Simulation summary

r2SCAN+rVV10 run on free-standing (-101) slab of monoclinic (P21/c) HfO2 with 8 cation layers, 1 added O (peroxo) per side per 35 Å² cell (remark: not checked against measurements; rough) finished: energy of a triplet state above the singlet = 3.4 eV
r2SCAN+rVV10 run on vacuum-separated Hf0.5Zr0.5O2 (001) slab containing 8 cation planes and constructed from the antipolar orthorhombic structure (space group Pbca), indices based on a 10.0 × 5.2 × 5.1 Å unit cell, layered Hf/Zr ordering, bare surfaces (remark: not checked against measurements; rough) finished: energy of a triplet state above the singlet = 4.3 eV
r2SCAN+rVV10 run on a free-standing (101) film of 5 cation layers cut from rutile (P42/mnm) SnO2, bare (remark: not checked against measurements; rough) finished: energy of a triplet state above the singlet = 2.6 eV
r2SCAN+rVV10 run on a free-standing (101) film of 2 cation layers cut from tetragonal (P42/nmc) ZrO2, indexed on a 3.6 × 3.6 × 5.2 Å cell, with 4 H2O taken up on each face per 45 Å² cell (remark: not checked against measurements; rough) finished: energy of a triplet state above the singlet = 5.3 eV